According to r²SCAN, the (1 0 0) surface plane of AlZnNO in Pca2_1 (8.2 Å thick film) has a calculated smallest valence-to-conduction band gap at the same k-point of 2.332 eV.